r2SCAN predicts that V₂Ni₉Ag (No. 123) has a width of the hyperbolic region of 0.00 eV and a ⟨ε2^inter⟩ (800–2500 nm) of 70.
r2SCAN+U predicts that NaNiCo₂F₈ (No. 65) has a Ni 3d orbital occupancy per atom of 8.1, an occupied Ni 3d band center relative to the valence band maximum of -2.65 eV, a Co 3d orbital occupancy per atom of 6.9, an occupied Co 3d band center relative to the valence band maximum of -4.21 eV, a F 2p orbital occupancy per atom of 5.7 and an occupied F 2p band center relative to the valence band maximum of -4.00 eV.
r2SCAN+rVV10 predicts that NbS4I (C2/c) has an incompressibility of 22 GPa.
HSE06 gives Sc2Au4ZnSn (R-3m) a calculated E_gap of 0.0 eV.
r2SCAN gives Hf₅TaRu₄ (No. 123) a DOS at the Fermi level (SOC included) of 0.40 per eV per atom and an atomization energy per atom with SOC of 6.88 eV per atom.
r2SCAN predicts that La₄Co₃ (No. 166) has an E_f of 0.1 eV per atom.
r2SCAN+rVV10 predicts that Rb₃Ca₂Br₆F (No. 139) has an energy separation between the two highest valence bands of 0.00 eV.
r2SCAN gives La2Rh3ZnGe4 (P-4m2) a reflectivity at 450 nm of 42 %, a reflectivity at 550 nm of 45 %, a reflectivity at 633 nm of 51 % and a reflectivity at 650 nm of 52 %.
r2SCAN gives CaAu₁₁Si (No. 12) a DOS at the Fermi level (SOC included) of 0.31 per eV per atom.
r2SCAN predicts that LaFeGe2 (P-1) has a La 5d orbital occupancy per atom of 2.2, a lanthanum 5d band centre (filled states only, Fermi level at zero) of -2.60 eV, a La 4f orbital occupancy per atom of 0.2, a lanthanum 4f band centre (filled states only, Fermi level at zero) of -1.67 eV, a Fe 3d orbital occupancy per atom of 6.8 and an iron 3d band centre (filled states only, Fermi level at zero) of -2.48 eV.
r2SCAN gives Ti₁₀CoSnSb₄ (No. 97) an absolute local spin moment on Co including SOC of 1.57 Bohr magnetons and a net spin moment with SOC of 1.64 μB per formula unit.
r2SCAN+rVV10 shifted to the HSE06 gap gives AuAsAt (No. 2) a refractive index in the long-wavelength limit of 3.52, a high-frequency dielectric constant of 12.4, a refractive index at 589 nm of 4.57, a long-wavelength Δn of 0.758, a Δn at 589 nm of 3.356 and a direct absorption onset at α = 1 μm⁻¹ of 1.21 eV.
r2SCAN gives the 193Ir Mössbauer spectrum of MgIr2Si2 (I4/mmm) an Ir Mössbauer isomer shift with respect to iridium metal of -0.03 mm/s.
r2SCAN gives PrV2O6(IO3) (Pbcm) an avg. Bader vol. (Pr) of 16.6 Å3, an avg. Bader vol. (V) of 7.2 Å3, an avg. Bader vol. (I) of 15.2 Å3 and an avg. Bader vol. (O) of 15.5 Å3.
r2SCAN predicts that PtCuZnAl (No. 216) has a cell volume per atom of 14 Å³/atom.
r2SCAN gives MgNiSi (No. 139) an optical absorption per unit volume of a small spherical particle in water between 400 and 700 nm of 23 μm²/μm³ and an optical absorption per unit volume of a small spherical particle in water between 700 and 1350 nm of 6.6 μm²/μm³.
r2SCAN gives Ba₂Ag₅In₃ (No. 72) a resistivity–mean free path product along the worst axis of 33.9 ×10⁻¹⁶ Ω m².
r2SCAN+rVV10 gives RuBrF₃ (No. 65) a m*_DOS (electrons) of 8.7 m0, a Nc at 300 K of 6.5e+20 per cm³, an E(next same-spin CB) − E(lowest CB) of 0.06 eV, a hole effective mass of 2.5 m0, a density-of-states mass md* for holes of 8.2 m0 and a valence band effective density of states Nv at 300 K of 5.9e+20 per cm³.
r2SCAN gives TiPd₂Au₆ (No. 12) an average net Bader charge per Ti atom of 1.64 e, an average net Bader charge per Pd atom of -0.14 e and an average net Bader charge per Au atom of -0.23 e.
r2SCAN + SOC predicts that Ba₅Ga₂Se₈ (No. 64) has a VB spin splitting of 0.00 meV, a linear spin-splitting coefficient for holes of 0.00 eV Å, a conduction band spin-splitting energy of 0.00 meV and a conduction-band spin-splitting coefficient α of 0.00 eV Å.
r2SCAN+rVV10 predicts that RhAsS₄ (No. 12) has an average net Bader charge per Rh atom of 0.64 e, an average net Bader charge per As atom of 1.10 e and an average net Bader charge per S atom of -0.44 e.
r2SCAN predicts that Nb12Pt3In (Pmmm) has a L* value of 84, a CIE a* of 0.00, a b* value of 0.00 and a metric chroma C*ab of 1.
r2SCAN+rVV10 shifted to the HSE06 gap predicts that C₁₂H₂₄B₂F₈Na₅NdO₂₁ (No. 155) has a refractive index in the long-wavelength limit of 1.50, a high-frequency dielectric constant of 2.25, a refractive index at 589 nm of 1.51, a long-wavelength Δn of 0.005, a Δn at 589 nm of 0.005 and an Abbe number of 69.
r2SCAN predicts that Mn₄ZnGeN₂ (No. 187) has a plasma frequency of 2.18 eV, a Fermi-surface rms average of vF of 2.27 ×10⁵ m/s, a λ × ρ0 of 27.6 ×10⁻¹⁶ Ω m², a minimum plasma frequency of 1.66 eV, a ħω_p (max) of 2.40 eV and a resistivity–mean free path product along the best axis of 23.2 ×10⁻¹⁶ Ω m².